tetragonal P42/nmc Hf0.5Zr0.5O2 with Lu substituting 12.5% of the cation sites and charge-compensating vacancies on 3.12% of the O sites, stress-free, one quasi-random Hf14Zr14Lu4O62 cell / r²SCAN (remark: the same calculation in r2SCAN+rVV10 missed its lab check) / energy relative to the polar orthorhombic Pca2_1 phase: -1.2 meV per formula unit